Computed values

Task: estimate the r²SCAN+D3(BJ) result for a $\mathrm{V_{Zn}}^{0}$ center (next to 8 La, 2 Pt and 4 Zn) in La$_{6}$PtZn$_{5}$ (space group No. 12) (36-atom supercell, elemental reference states).
Answer: formation enthalpy 1.0 eV

Task: estimate the LDA result for a $\mathrm{Ba_{i}}^{0}$ center in K$_{2}$BaTa$_{3}$O$_{9}$ (space group No. 164) (30-atom supercell, elemental reference states) (remark: doubtful: it includes the strain energy of another functional's geometry).
Answer: formation enthalpy 2.8 eV

Q: What does HSE give for a $\mathrm{V_{Hf}}^{0}$ center (next to 8 Fe) in Hf$_{3}$Fe$_{2}$Ni (space group No. 123) (24-atom supercell, elemental reference states) (remark: doubtful: it includes the strain energy of another functional's geometry)?
A: The formation enthalpy is 3.8 eV.

Q: What does SevenNet-l3i5 (machine-learned potential) give for a $\mathrm{Cs_{i}}^{0}$ center in cubic CsCdCl$_{3}$ (space group No. 221) (40-atom supercell, elemental reference states)?
A: The formation enthalpy is -0.6 eV.

Task: estimate the r²SCAN+D3(BJ) result for a $\mathrm{Ru_{Al}}^{0}$ center (site 2 of 2) in Ba$_{2}$RuAlO$_{6}$ (space group No. 166) (40-atom supercell, elemental reference states) (remark: not the ground state).
Answer: formation enthalpy 5.4 eV

Q: What does SevenNet-l3i5 (machine-learned potential) give for a neutral aluminum vacancy defect (site 4 of 4) in InGaAl₄As₆ (space group P3m1, no. 156) (vs. pure elements, 48 atoms/cell)?
A: The formation enthalpy is 2.4 eV.

Q: What does rMS-RPBEl give for a neutral Si interstitial in Si13C (space group Imm2) (28-atom cell, C-rich) (remark: doubtful: it includes the strain energy of another functional's geometry)?
A: The formation enthalpy is 2.0 eV.

Q: What does r²SCAN give for a $\mathrm{V_{Ti}}^{0}$ center (site 1 of 2) in Ti$_{6}$CuAl (space group No. 187) (24-atom supercell, elemental reference states)?
A: The formation enthalpy is 2.0 eV.

Q: What does r²SCAN give for a $\mathrm{Pb_{i}}^{0}$ center in PbO (space group No. 87) (in the lead-rich limit, using a cell of 24 atoms) (remark: doubtful: it includes the strain energy of another functional's geometry)?
A: The formation enthalpy is 2.1 eV.

Task: estimate the PET-OMat-S (machine-learned potential) result for a $\mathrm{V_{Ru}}^{0}$ center in RuIr$_{3}$Co$_{3}$ (space group No. 176) (28-atom supercell, elemental reference states).
Answer: formation enthalpy 1.7 eV

Q: What does optB88-vdW give for a neutral Se vacancy in Sr2SnS3Se (space group Ama2) (28-atom cell, from the pure elements)?
A: The formation enthalpy is 1.5 eV.

Task: estimate the SevenNet-l3i5 (machine-learned potential) result for a neutral Zn vacancy in Cd2HgZnS4 (space group P1) (32-atom cell, from the pure elements).
Answer: formation enthalpy 3.1 eV

Q: What does MS-B86bl give for a $\mathrm{V_{P}}^{0}$ center in Ba$_{3}$As$_{2}$P (space group No. 189) (36-atom supercell, elemental reference states) (remark: doubtful: it includes the strain energy of another functional's geometry)?
A: The formation enthalpy is 2.0 eV.

Q: What does LDA give for a neutral V vacancy in V2Pd (space group Fd-3m) (24-atom cell, Pd-rich) (remark: doubtful: it includes the strain energy of another functional's geometry)?
A: The formation enthalpy is 1.2 eV.

Q: What does optPBE-vdW give for a neutral In-on-Ti antisite in Ti3Rh2In3 (space group P-62m) (24-atom cell, from the pure elements) (remark: doubtful: it includes the strain energy of another functional's geometry)?
A: The formation enthalpy is 1.5 eV.

Task: estimate the LDA result for a $\mathrm{V_{Sn}}^{0}$ center (site 4 of 4) in Au$_{3}$Cu$_{5}$Sn$_{8}$ (space group No. 164) (48-atom supercell, elemental reference states) (remark: doubtful: it includes the strain energy of another functional's geometry).
Answer: formation enthalpy 2.1 eV